orthorhombic Ba1 Ce2 O4 (space group Pnma, #62)
functional: r2SCAN+U
remark: without LO-TO splitting
highest phonon wavenumber at q = 0 (without LO–TO splitting): 537 cm⁻¹

Cu2MgSiTe3S (space group Cm)
functional: r2SCAN+rVV10
vibrational free energy at 50 K: 32 meV per atom
vibrational free energy at 100 K: 27 meV per atom
vibrational free energy at 200 K: 5 meV per atom
vibrational free energy at 298 K: -27 meV per atom
vibrational free energy at 600 K: -167 meV per atom
vibrational free energy at 1000 K: -412 meV per atom

monoclinic O5 Sc2 Se1 (space group P2_1/c, #14), T/K = 300
functional: r2SCAN
phonon thermal conductivity: 3.8 W m-1 K-1
κ_L (isotopically pure): 3.8 W m-1 K-1
κ_ph with boundary scattering for 100 nm grains: 2.7 W m-1 K-1
phonon thermal diffusivity D_ph: 1.6 mm²/s
C_V/V: 2.32 MJ/(m³ K)
heat-capacity-weighted anharmonic phonon linewidth as a percentage of frequency: 1.8

monoclinic As1 P4 Y1 (space group P2_1/m, #11)
functional: r2SCAN
remark: without LO-TO splitting
highest phonon wavenumber at q = 0 (without LO–TO splitting): 495 cm⁻¹

V5Si3 (space group I4/mcm)
functional: r2SCAN
mean force-constant self-term for V: 202 N/m
mean force-constant self-term for Si: 222 N/m

TlScSe2 (space group R-3m)
functional: r2SCAN+SOC
remark: The undoped crystal's own electrons and holes change the coefficient by 10 μV/K or more up to 10¹⁸ per cm³ at 900 K, and the second set's often at heavier doping and lower temperature too. Those values hang on the gap, and on giving electrons and holes the same relaxation time. r2SCAN usually makes a gap too narrow. HSE06 gives these bands a gap of 0.88 eV
thermopower of the undoped material at 600 K assuming DOS-proportional scattering: 595 μV K⁻¹
thermopower of the undoped material at 900 K assuming DOS-proportional scattering: 392 μV K⁻¹

double perovskite LiSm2OsO6
functional: r2SCAN
nearest-neighbour bond length d(Os–O): 1.96 angstrom
nearest-neighbour bond length d(Li–O): 2.05 angstrom
nearest-neighbour bond length d(Sm–O): 2.31 angstrom

rhombohedral La1 O6 Sb1 Sr2 (space group R-3, #148)
functional: r2SCAN
√⟨u²⟩ per Cartesian component for Sr at 298 K: 0.104 angstrom
√⟨u²⟩ per Cartesian component for La at 298 K: 0.075 angstrom
√⟨u²⟩ per Cartesian component for Sb at 298 K: 0.060 angstrom
√⟨u²⟩ per Cartesian component for O at 298 K: 0.113 angstrom

orthorhombic As1 K1 Li2 (space group Pmmn, #59)
functional: r2SCAN
RMS atomic displacement (As, a axis, 298 K): 0.095 angstrom
r.m.s. amplitude of vibration of arsenic parallel to the b axis at 298 K: 0.114 angstrom
square root of the c-axis mean-square displacement (MSD) of As at 298 K: 0.147 angstrom

spinel ZnCo2O4, T/K = 600
functional: r2SCAN+U
frequency below which phonons contribute 50% of κ_L: 97 cm⁻¹
frequency below which phonons contribute 90% of κ_L: 283 cm⁻¹

orthorhombic F1 N1 Ti1 (space group Pmmn, #59)
functional: r2SCAN+rVV10
average phonon frequency of the Ti atoms: 276 cm⁻¹
average phonon frequency of the N atoms: 557 cm⁻¹
average phonon frequency of the F atoms: 292 cm⁻¹

Hf2SeS3 (space group P-3m1), electrons
functional: r2SCAN+SOC
remark: The undoped crystal's own electrons and holes change the coefficient by 10 μV/K or more up to 10¹⁸ per cm³ at 900 K, and the second set's often at heavier doping and lower temperature too. Those values hang on the gap, and on giving electrons and holes the same relaxation time. r2SCAN usually makes a gap too narrow. HSE06 gives these bands a gap of 1.44 eV
largest ratio of power factor to scattering time at 300 K: 15 ×10¹⁰ W/(m K² s)
largest ratio of power factor to scattering time at 600 K: 48 ×10¹⁰ W/(m K² s)
largest ratio of power factor to scattering time at 900 K: 82 ×10¹⁰ W/(m K² s)

Cu2BeSiSe4 (space group I-42m)
functional: r2SCAN
vibrational frequency with the highest IR intensity: 359 cm⁻¹
maximum IR mode intensity: 1599 km/mol
total infrared intensity: 2401 km/mol
highest polar longitudinal optical phonon frequency: 522 cm⁻¹

orthorhombic Cd1 Cs1 Te3 Y1 (space group Cmcm, #63), T/K = 300
functional: r2SCAN+rVV10
median free path of the heat carriers: 13 nm
v_median of heat-carrying phonons: 1.3 km/s
median phonon scattering time for heat-carrying modes: 11 ps

cubic Ir1 P1 Sr1 (space group P2_13, #198)
functional: r2SCAN
electron–phonon coupling constant λ: 0.25
relative contribution of the three lowest phonon branches to λ: 15 %
superconducting critical temperature T_c: 0.00 K
anisotropic superconducting transition temperature: 0.00 K
electronic specific heat coefficient γ including electron-phonon enhancement: 1.8 mJ/(K² mol of formula units)
N(E_F) for both spins: 0.21 per eV per atom

1T-Li2MnO2, T/K = 300
functional: r2SCAN+U
frequency below which phonons contribute 50% of κ_L: 95 cm⁻¹
frequency below which phonons contribute 90% of κ_L: 349 cm⁻¹